An O atom (bonded to 2 In, 1 Ga and 1 Zn; 2.95 Å from the defect) at an O vacancy holding one H (charge +1; as H on metal; the missing O was bonded to 2 In and 1 Ga; nearest metals Ga at 1.9 Å, In at 2.1 Å, In at 2.5 Å, Ga at 3.3 Å and In at 3.7 Å) in InGaZnO$_{4}$ (amorphous, low density, 4.75 g/cm³) was studied in HSE06 on r2SCAN geometries (remark: such values missed their lab check; a learned potential made the glass), where its nuclear quadrupole coupling constant C_Q of ¹⁷O equals 2.29 MHz. Within HSE06 on r2SCAN geometries, an O atom (bonded to 1 In, 1 Ga and 1 Zn; 3.05 Å from the defect) at interstitial H (charge -1; as a hydroxyl; nearest metals In at 2.5 Å, In at 2.6 Å, Zn at 2.6 Å, Zn at 2.8 Å and In at 2.9 Å) in amorphous multicomponent oxide with In, Ga and Zn cations in a mole ratio of 1:1:2 (remark: such values missed their lab check; a learned potential made the glass; metals trap two of the electrons, and in HSE06 such forms are almost never as stable as charge +1) is found to have a nuclear quadrupole coupling constant C_Q of ¹⁷O of 4.39 MHz. An O atom (bonded to 3 In and 1 Ga at 2.00 to 2.20 Å) in amorphous multicomponent oxide with In, Ga and Zn cations in a mole ratio of 3:2:1 (defect-free, quenched sample 2) was studied in LAK on r2SCAN geometries (remark: such values missed their lab check; a learned potential made the glass), where its nuclear quadrupole coupling constant C_Q of ¹⁷O equals 1.89 MHz. An O atom (bonded to 1 Ga and 3 Zn; 2.96 Å from the defect) at an O vacancy (charge 0; the missing O was bonded to 1 In, 1 Ga and 1 Zn; nearest metals In at 1.9 Å, Zn at 2.0 Å, Ga at 2.0 Å, Zn at 3.2 Å and Zn at 3.3 Å) in amorphous multicomponent oxide with In, Ga and Zn cations in a mole ratio of 1:1:4 was studied in r2SCAN (remark: such values missed their lab check; a learned potential made the glass; it may ionize in a larger cell), where its nuclear quadrupole coupling constant C_Q of ¹⁷O equals 1.79 MHz and its asymmetry η$_{Q}$ of the quadrupole coupling tensor equals 0.87. An O atom (bonded to 3 In; 2.94 Å from the defect) at an O vacancy holding one H (charge -1; as H on metal; the missing O was bonded to 1 In, 1 Ga and 2 Zn; nearest metals In at 1.4 Å, In at 2.1 Å, In at 2.1 Å, Zn at 3.0 Å and Ga at 3.4 Å) in amorphous multicomponent oxide with In, Ga and Zn cations in a mole ratio of 4:2:3 was studied in HSE06 on r2SCAN geometries (remark: such values missed their lab check; a learned potential made the glass; metals trap two of the electrons, and in HSE06 such forms are almost never as stable as charge +1), where its nuclear quadrupole coupling constant C_Q of ¹⁷O equals 4.80 MHz. An O atom (of a hydroxyl; neighbours Ga at 1.86 Å (which has 4 O), In at 2.11 Å (5 O); H at 0.994 Å; 0.99 Å from the defect) at interstitial H (charge -1; as a hydroxyl; nearest metals Ga at 2.4 Å, In at 2.4 Å, Ga at 2.6 Å, Ga at 2.7 Å and Ga at 3.3 Å) in amorphous In-Ga-Zn oxide (In:Ga:Zn = 1:4:1) was studied in r2SCAN (remark: such values missed their lab check; a learned potential made the glass; metals trap two of the electrons, and in HSE06 such forms are almost never as stable as charge +1; includes a lasting rearrangement of the glass), where its nuclear quadrupole coupling constant C_Q of ¹⁷O equals 5.83 MHz and its asymmetry η$_{Q}$ of the quadrupole coupling tensor equals 0.54. Within LAK on r2SCAN geometries, an O atom (bonded to 3 In at 2.04 to 2.15 Å) in amorphous multicomponent oxide with In, Ga and Zn cations in a mole ratio of 10:1:1 (defect-free, quenched sample 2) (remark: such values missed their lab check; a learned potential made the glass) is found to have a nuclear quadrupole coupling constant C_Q of ¹⁷O of 3.42 MHz. An O atom (bonded to 3 In and 1 Zn; 3.93 Å from the defect) at interstitial H (charge -1; as a hydroxyl; nearest metals In at 2.5 Å, Zn at 2.7 Å, In at 2.7 Å, In at 2.8 Å and Zn at 3.1 Å) in amorphous In-Ga-Zn oxide (In:Ga:Zn = 3:1:1) was studied in LAK on r2SCAN geometries (remark: such values missed their lab check; a learned potential made the glass; it may ionize in a larger cell; metals trap two of the electrons, and in HSE06 such forms are almost never as stable as charge +1; the sign means little, as η is near 1), where its nuclear quadrupole coupling constant C_Q of ¹⁷O equals 1.82 MHz. Within r2SCAN, an O atom (bonded to 3 In and 1 Ga; 2.89 Å from the defect) at an O vacancy holding one H (charge +1; as H on metal; the missing O was bonded to 4 In; nearest metals In at 2.2 Å, In at 2.3 Å, In at 2.4 Å, In at 2.5 Å and In at 3.7 Å) in amorphous ternary oxide containing indium and gallium in a mole ratio of 1 to 1 (remark: such values missed their lab check; a learned potential made the glass) is found to have a nuclear quadrupole coupling constant C_Q of ¹⁷O of 2.69 MHz and an asymmetry η$_{Q}$ of the quadrupole coupling tensor of 0.51. An O atom (bonded to 2 In, 1 Ga and 1 Zn at 1.88 to 2.35 Å) in amorphous multicomponent oxide with In, Ga and Zn cations in a mole ratio of 2:2:1 (defect-free, quenched sample 2) was studied in r2SCAN (remark: such values missed their lab check; a learned potential made the glass), where its nuclear quadrupole coupling constant C_Q of ¹⁷O equals 2.81 MHz and its asymmetry η$_{Q}$ of the quadrupole coupling tensor equals 0.53. An O atom (bonded to 2 In and 2 Zn; 3.40 Å from the defect) at interstitial H (charge +1; as a hydroxyl; nearest metals Zn at 2.4 Å, Zn at 2.6 Å, In at 2.6 Å, In at 2.8 Å and In at 3.0 Å) in amorphous ternary oxide containing indium and zinc in a mole ratio of 1 to 1 was studied in r2SCAN (remark: such values missed their lab check; a learned potential made the glass), where its nuclear quadrupole coupling constant C_Q of ¹⁷O equals 2.51 MHz and its asymmetry η$_{Q}$ of the quadrupole coupling tensor equals 0.51. An O atom (bonded to 2 Ga and 1 Zn; to 2 Ga and 2 Zn without the defect; 3.36 Å from the defect) at an O vacancy (charge +2; the missing O was bonded to 1 In and 3 Zn; nearest metals Zn at 2.2 Å, In at 2.4 Å, Zn at 2.8 Å, Ga at 3.0 Å and Zn at 3.0 Å) in amorphous multicomponent oxide with In, Ga and Zn cations in a mole ratio of 1:3:6 was studied in r2SCAN (remark: such values missed their lab check; a learned potential made the glass), where its nuclear quadrupole coupling constant C_Q of ¹⁷O equals 4.68 MHz and its asymmetry η$_{Q}$ of the quadrupole coupling tensor equals 0.77. Within r2SCAN, an O atom (bonded to 2 Ga and 1 Zn; 2.53 Å from the defect) at interstitial H (charge -1; as H on metal; nearest metals In at 1.8 Å, Ga at 2.2 Å, Ga at 2.7 Å, Zn at 3.1 Å and In at 3.1 Å) in amorphous multicomponent oxide with In, Ga and Zn cations in a mole ratio of 1:2:1 (remark: such values missed their lab check; a learned potential made the glass; usually not the lowest form at this charge) is found to have a nuclear quadrupole coupling constant C_Q of ¹⁷O of 5.76 MHz and an asymmetry η$_{Q}$ of the quadrupole coupling tensor of 0.15. Within HSE06 on r2SCAN geometries, an O atom (bonded to 2 In and 1 Ga; 3.34 Å from the defect) at an O vacancy (charge 0; the missing O was bonded to 2 In and 2 Zn; nearest metals In at 1.4 Å, Zn at 1.8 Å, Zn at 2.6 Å, In at 2.6 Å and Zn at 3.1 Å) in amorphous multicomponent oxide with In, Ga and Zn cations in a mole ratio of 5:1:3 (remark: such values missed their lab check; a learned potential made the glass) is found to have a nuclear quadrupole coupling constant C_Q of ¹⁷O of 6.14 MHz. An O atom (bonded to 3 In and 1 Ga at 1.94 to 2.33 Å) in amorphous multicomponent oxide with In, Ga and Zn cations in a mole ratio of 2:1:1 (defect-free, quenched sample 2) was studied in r2SCAN (remark: such values missed their lab check; a learned potential made the glass), where its nuclear quadrupole coupling constant C_Q of ¹⁷O equals -1.39 MHz and its asymmetry η$_{Q}$ of the quadrupole coupling tensor equals 0.80. An O atom (bonded to 1 In and 2 Zn at 1.86 to 2.04 Å) in amorphous In-Zn oxide (In:Zn = 5:1) (defect-free, quenched sample 2) was studied in r2SCAN (remark: such values missed their lab check; a learned potential made the glass), where its nuclear quadrupole coupling constant C_Q of ¹⁷O equals 4.97 MHz and its asymmetry η$_{Q}$ of the quadrupole coupling tensor equals 0.87. Within r2SCAN, an O atom (bonded to 2 In and 1 Ga at 1.90 to 2.22 Å) in amorphous multicomponent oxide with In, Ga and Zn cations in a mole ratio of 1:3:2 (defect-free, quenched sample 2) (remark: such values missed their lab check; a learned potential made the glass) is found to have a nuclear quadrupole coupling constant C_Q of ¹⁷O of 5.15 MHz and an asymmetry η$_{Q}$ of the quadrupole coupling tensor of 0.21. Within HSE06 on r2SCAN geometries, an O atom (bonded to 2 In and 2 Zn; 2.46 Å from the defect) at an O vacancy (charge +2; the missing O was bonded to 2 In and 2 Zn; nearest metals In at 2.0 Å, Zn at 2.4 Å, In at 2.7 Å, Zn at 2.8 Å and In at 3.4 Å) in amorphous multicomponent oxide with In, Ga and Zn cations in a mole ratio of 4:1:1 (remark: such values missed their lab check; a learned potential made the glass; includes a lasting rearrangement of the glass) is found to have a nuclear quadrupole coupling constant C_Q of ¹⁷O of -2.81 MHz. Within HSE06 on r2SCAN geometries, an O atom (bonded to 2 In and 1 Zn; 3.96 Å from the defect) at an O vacancy holding one H (charge +1; as H on metal; the missing O was bonded to 2 In and 2 Zn; nearest metals Zn at 1.9 Å, In at 2.1 Å, In at 2.9 Å, Zn at 3.1 Å and Ga at 3.1 Å) in amorphous multicomponent oxide with In, Ga and Zn cations in a mole ratio of 3:1:2 (remark: such values missed their lab check; a learned potential made the glass) is found to have a nuclear quadrupole coupling constant C_Q of ¹⁷O of 4.57 MHz. An O atom (bonded to 2 In and 2 Zn; 3.56 Å from the defect) at an O vacancy holding one H (charge +1; as H on metal; the missing O was bonded to 2 In and 2 Zn; nearest metals Zn at 2.0 Å, In at 2.3 Å, Zn at 2.4 Å, In at 2.5 Å and Zn at 2.9 Å) in amorphous multicomponent oxide with In, Ga and Zn cations in a mole ratio of 5:1:6 was studied in r2SCAN (remark: such values missed their lab check; a learned potential made the glass), where its nuclear quadrupole coupling constant C_Q of ¹⁷O equals 3.68 MHz and its asymmetry η$_{Q}$ of the quadrupole coupling tensor equals 0.63. An O atom (bonded to 2 In and 1 Ga; 2.67 Å from the defect) at an O vacancy (charge +2; the missing O was bonded to 2 In, 1 Ga and 1 Zn; nearest metals Zn at 1.9 Å, Ga at 2.0 Å, In at 2.4 Å, In at 2.6 Å and Ga at 3.3 Å) in amorphous In-Ga-Zn oxide (In:Ga:Zn = 2:1:2) was studied in r2SCAN (remark: such values missed their lab check; a learned potential made the glass), where its nuclear quadrupole coupling constant C_Q of ¹⁷O equals 6.87 MHz and its asymmetry η$_{Q}$ of the quadrupole coupling tensor equals 0.24. An O atom (bonded to 1 In and 3 Ga at 1.86 to 2.28 Å) in amorphous In-Ga oxide (In:Ga = 1:2) (defect-free, quenched sample 1) was studied in HSE06 on r2SCAN geometries (remark: such values missed their lab check; a learned potential made the glass), where its nuclear quadrupole coupling constant C_Q of ¹⁷O equals -3.92 MHz.